baddeleyite-type hafnium oxide, Ni-for-Hf substitution (NiHf), net magnetization 2 μB (q = -2), 1 μB (q = -3) / HSE06 hybrid DFT (remark: the host also self-traps holes; such energies were too low in their lab check) / vertical photoluminescence energy for hole capture at charge -3: 3.77 eV
bare molybdenum(110), HfCl4 adsorbed on a full inhibitor layer of 3-hexyne (bound by hexyne → C6H9* + ½ H2; 3.3 per nm²), surface cell area 1.54 nm², p = 10 Pa / transition-state theory on optB88-vdW//r²SCAN+rVV10 (remark: not checked against measurements; with estimated vibrations) / log10 of the equilibrium site occupancy (fraction of sites) by the intact molecule at 250 °C, neglecting reactions: -7.6